DFT (r2SCAN) run on Nb3W5 [Pm] finished: mean radius of the first coordination shell around the niobium site = 2.950 Å
DFT (r2SCAN) run on Nb2H [C2/m] finished: mean radius of the first coordination shell around the niobium site = 1.934 Å
DFT (r2SCAN) run on NbO2 [C2/m] finished: mean radius of the first coordination shell around the niobium site = 2.036 Å